{"compound": "surface reaction RhI2_ads → RhI_ads + I_ads on RhAl(110), Al/Rh termination", "method": "rev-vdW-DF2", "Rh-I distance in the transition state (breaking bond) [Å]": 3.45, "magnitude of the transition state's imaginary frequency (rigid slab) [cm-1]": 39, "net Bader charge on the adsorbate in the transition state [e]": -1.45, "zero-point correction to the forward barrier [eV]": -0.01}
{"compound": "RhI2(ads) → RhI(ads) + I(ads) on the Rh(111) surface", "method": "rev-vdW-DF2", "remark": "the saddle has no imaginary mode on a rigid slab", "Rh-I distance in the transition state (breaking bond) [Å]": 3.41, "net Bader charge on the adsorbate in the transition state [e]": -0.04, "zero-point correction to the forward barrier [eV]": -0.01}